DFT results

## scandium trialuminide (Al3Sc) (space group #221), Ti_Al center
RPBE on r2SCAN geometries results
remark: not checked against measurements
Ti impurity formation energy, referenced to bulk Ti and bulk Al: 0.59 eV

## hydrogenated amorphous silicon, with 10% H (modelled as H12Si108), reaction Si-Si + HF → Si-F + H-Si of one molecule with one Si-Si bond, at one 2.36 Å bond picked as typical, with the attacked Si bonded to 4 Si, and the leaving Si to 4 Si at angles of 88°, 102° and 111° to the bond
transition-state theory on r2SCAN+rVV10 results
remark: not checked against measurements; a learned potential made the glass; some cells of the glass have a lower form; may be several orders of magnitude too high; the highest of 2 saddles; no tunnelling or back reaction
log10 of the number of reactions per bond per second at 25 °C when equilibrated with the gas at 1 bar: -19.0

## amorphous oxide with a metal composition of In:Ga:Zn = 1:3:6, Ga atom (with a share of the trapped electrons; neighbours O at 1.89, 1.92 and 1.97 Å; nearest metal Ga at 2.41 Å; 1.69 Å from the defect) at an O vacancy holding one H (charge -1; as H on metal; the missing O was bonded to 1 In, 2 Ga and 1 Zn; nearest metals Ga at 1.7 Å, Ga at 1.7 Å, Zn at 1.9 Å, In at 2.6 Å and Ga at 3.2 Å)
LAK on r2SCAN geometries results
remark: such values missed their lab check; a learned potential made the glass; metals trap two of the electrons, and in HSE06 such forms are almost never as stable as charge +1
C_Q(⁷¹Ga): -22.0 MHz
EFG asymmetry parameter η: 0.23

## isolated neutral K–Au atom pair, lowest electronic state found, positive when Au carries the partial positive charge
scalar-relativistic r2SCAN results
dipole moment with the atoms 0.7 Å apart: -1.81 D
dipole moment with the atoms 0.8 Å apart: -0.56 D
dipole moment with the atoms 0.9 Å apart: -1.06 D
dipole moment with the atoms 1 Å apart: -2.02 D
dipole moment with the atoms 1.1 Å apart: -3.04 D
dipole moment with the atoms 1.2 Å apart: -3.98 D

## amorphous HfO2 with 6.7×10¹⁴ OH/cm², reaction [I]* + Hf(NMe2)4 → NMe2* + [I]Hf(NMe2)3 (Hf(NMe2)4 = tetrakis(dimethylamido)hafnium) at a full inhibitor layer of iodoethane (bound by EtI → C2H5* + I*; 1.7 per nm²), 1.19 nm² periodic slab model
r2SCAN+rVV10 results
remark: not checked against measurements; crowded by its periodic images; from a constrained structure, not a true saddle; one patch of a glass that a learned potential made; the constraint may raise the top
activation barrier relative to the adsorbed state: 0.47 eV

## isolated MgO(210) slab of 16 cation planes built from the B1 (Fm-3m) phase, 2×1 slab model with a 39 Å² cross section, 2 H2O added to each of its two faces
r2SCAN+rVV10 results
remark: not checked against measurements
effective coordination number (ECN) in cation layer 1 from the surface, top and bottom averaged: 4.8
effective coordination number (ECN) in cation layer 2 from the surface, top and bottom averaged: 5.8
effective coordination number (ECN) in cation layer 3 from the surface, top and bottom averaged: 6.0
effective coordination number (ECN) in cation layer 4 from the surface, top and bottom averaged: 6.0
effective coordination number (ECN) in cation layer 5 from the surface, top and bottom averaged: 6.0
effective coordination number (ECN) in cation layer 6 from the surface, top and bottom averaged: 6.0

## a-InGaZnO4, O atom (bonded to 1 Ga and 2 Zn at 1.80 to 1.95 Å), melt-quench model no. 2, without defects
r2SCAN with semicore states results
remark: such values missed their lab check; a learned potential made the glass
¹⁷O NMR quadrupolar coupling parameter C_Q: 4.99 MHz

## Si0.5Ge0.5(100)-(2×1), with one H on each dimer atom, after replacing 6.5 H per nm² by Cl, reaction H(surface) + 1/2 Cl2(g) → Cl(surface) + 1/2 H2(g), 1.23 nm² cell
rev-vdW-DF2//r2SCAN+rVV10 results
remark: r2SCAN+rVV10 missed its lab check on metals; one random arrangement of the alloy
mean energy of reaction for building up this coverage from zero: -1.58 eV

## InGaZnO4 (R3m) containing 3.1×10²¹ cm⁻³ of Zr_Ga defects (25% of Ga sites), crystalline, Ga and Zn in distinct layers, ordered neutral dopants, lattice constants fixed at pristine r2SCAN values, SOC neglected
r²SCAN results
remark: not checked against measurements
ratio of free-electron concentration to dopant concentration: 1

## gas-phase reaction GeCl2(OiPr)2 → GeCl2(OiPr) + OiPr
a collision-limit estimate on PBE0-D3(BJ) results
remark: not checked against measurements
log10 k_∞ (s⁻¹), upper bound, 200 °C: -17.7
log10 k_∞ (s⁻¹), upper bound, 300 °C: -11.0
log10 k_∞ (s⁻¹), upper bound, 400 °C: -6.3

## (0001)-oriented wurtzite GaN between shorted (111)-oriented gold electrodes, film thickness 8 cation planes, face-centered cubic gold strained in-plane to match the film, atomically sharp interfaces, single-domain state
r2SCAN+rVV10 results
remark: the same calculation in HSE06 missed its lab check; in GaN, electron barriers came out too high and hole barriers too low
electron barrier height for polarization directed away from the interface: 1.77 eV
electron SBH at the interface on the head side of the polarization vector: 0.96 eV
hole Schottky barrier height with polarization pointing away from the interface: 0.58 eV
hole injection barrier at the electrode to which the polarization points: 1.39 eV

## isolated neutral Fe–Ir atom pair, state: lowest found, ratio: interaction energy / unscreened nuclear repulsion energy
scalar-relativistic r2SCAN results
remark: not checked against measurements
screening function χ at an internuclear separation of 0.3 Å: 0.114
screening function χ at an internuclear separation of 0.35 Å: 0.0877
screening function χ at an internuclear separation of 0.4 Å: 0.0678
screening function χ at an internuclear separation of 0.45 Å: 0.0533
screening function χ at an internuclear separation of 0.5 Å: 0.0425
screening function χ at an internuclear separation of 0.6 Å: 0.0275

## NiSi (space group Pnma), H migration by the interstitial mechanism
r2SCAN+rVV10 on rescaled r2SCAN geometries results
remark: not checked against measurements
migration barrier for 3D diffusion without ZPE correction: 0.49 eV
migration energy E_m for three-dimensional diffusion including r2SCAN ZPE: 0.48 eV

## amorphous In2O3, In atom (bonded to 5 O; 3.22 Å from the defect) at interstitial H (charge -1; as a hydroxyl; nearest metals In at 2.6 Å, In at 2.7 Å, In at 3.0 Å, In at 3.1 Å and In at 3.2 Å)
LAK on r2SCAN geometries results
remark: such values missed their lab check, which had only other elements; a learned potential made the glass; it may ionize in a larger cell; metals trap two of the electrons, and in HSE06 such forms are almost never as stable as charge +1; includes a lasting rearrangement of the glass
quadrupole coupling constant C_Q of ¹¹⁵In: 263 MHz

## gaseous SnFCl, name: chlorofluorotin
ωB97M-V//ωB97X-D3(BJ) results
Sn 5p contribution to the orbital occupied by the extra electron at the optimized anion geometry: 89 %
Cl 3p contribution to the orbital occupied by the extra electron at the optimized anion geometry: 5 %
√⟨r²⟩ of the excess-electron orbital at the anion's equilibrium structure: 2.1 Å

## yttrium replacing hafnium paired with a vacancy of oxygen at the 180-degree domain wall on (010) in polar orthorhombic (Pca21) Hf0.5Zr0.5O2, unchanged tetragonal pattern, no offset of the polar layers, alternating (001) cation layers, defect complex of charge +1 at (0, 0, 0) and (0.25, -0.25, 0.25) in the nonpolar parent's unit cell, 3-coordinated O site, one complex per 53 Å² of domain wall
PBEsol on r2SCAN+rVV10 geometries results
remark: not checked against measurements; uncorrected for its images' field, which can attract the wall
defect energy offset between the two domains, magnitude: 0.077 eV

## molybdenum disilicide (MoSi2) (space group #139), C11b lattice, tensile axis [100], 8 GPa isotropic pressure maintained, all other σ_ij relaxed, σ and ε taken from the pressurized state
RPBE results
remark: not checked against measurements; in r2SCAN an instability sets in before the peak
ideal tensile strength (first maximum of the true stress): 38.0 GPa
engineering tensile strain at peak stress: 15 %

## conversion of adsorbed NH3 and adsorbed oxygen into adsorbed NH2 and adsorbed OH on Co/Si-terminated CoSi(100)
rev-vdW-DF2 results
length of the breaking N-H bond in the transition state: 3.02 Å
d(H–O) at the transition state for the incipient bond: 0.98 Å
abs(ν_imag) at the TS, rigid slab: 124 cm⁻¹
Bader charge on the adsorbate in the transition state (net): -1.11 e
E_ZPE(TS) − E_ZPE(IS): -0.08 eV

## amorphous oxide with a metal composition of In:Ga:Zn = 5:1:3, no defects introduced
LAK on r2SCAN geometries results
remark: such values missed their lab check; a learned potential made the glass
mean size of the quadrupole coupling C_Q of ⁶⁷Zn (highest of 4 quenched samples): 22.3 MHz
scatter (1σ) of the mean size of the quadrupole coupling C_Q of ⁶⁷Zn (over 4 quenched samples): 1.1 MHz
mean size of the quadrupole coupling C_Q of ⁷¹Ga (mean over 4 quenched samples): 15.2 MHz
mean size of the quadrupole coupling C_Q of ⁷¹Ga (lowest of 4 quenched samples): 14.4 MHz
mean size of the quadrupole coupling C_Q of ⁷¹Ga (highest of 4 quenched samples): 16.8 MHz
scatter (1σ) of the mean size of the quadrupole coupling C_Q of ⁷¹Ga (over 4 quenched samples): 1.1 MHz

## oxygen interstitial (O_i) in amorphous In-Zn oxide with In:Zn = 1:2, at a site where it rests at charge 0 as a peroxide ion, with O bonded to In at 2.18 Å, In at 2.23 Å, In at 2.32 Å, and O bonded to Zn at 2.02 Å, Zn at 2.05 Å, Zn at 2.27 Å, Fermi level at the conduction band minimum, against ½O2
r²SCAN results
remark: a learned potential made the glass; not checked against measurements, and a related check on crystals missed; one site in one model; includes a lasting rearrangement of the glass
E_form, charge state 0: 0.61 eV

## diamond cubic silicon (space group #227), nearest-neighbor Au_Si–C_i pair, charge -2, spin 1/2, about Cs symmetry, nucleus: Si with 4 Si at 2.33 to 2.37 Å, 3.29 Å from the atom with the most spin, mean of 2 alike
DD-PBE0 on HSE06 geometries results
remark: another electronic state than HSE06's; the isotropic part lacks core polarization
Si-29 contact hyperfine constant: -49.0 MHz
anisotropic ²⁹Si hyperfine constant b (A∥ = a + 2b): -2.73 MHz

## reaction Ir(C2H4)(Cp)* → Ir(C2H4)* + (Cp)* on Ir(211)
optB88-vdW//rev-vdW-DF2 results
remark: this method puts whole depositions too far uphill
reaction energy with each species adsorbed separately: -0.98 eV

## transition state of the gas-phase reaction Ru(C2H5)Cp(CO)2 + SiCl(OSiH3)3 → RuCpCl(CO)2 + Si(OSiH3)3(CH2CH3), singlet path, step 1 of 2; second reactant: a molecular model of a chloride; surface modeled: silica
ωB97X-D3(BJ) results
magnitude of ν_imag: 254 cm⁻¹
d(H–Si) of the additional bond between the reactants: 1.88 Å
Mayer bond order for the additional inter-reactant H-Si bond: 0.21
Hirshfeld charge of the first reactant fragment: 0.34 e

## gas-phase ion-pair formation e⁻ + TiCpBr3 → TiCpBr2⁺ + Br⁻ + e⁻
r2SCAN-D4//ωB97X-D3(BJ) results
remark: not checked against measurements
thermochemical threshold at 0 K: 7.33 eV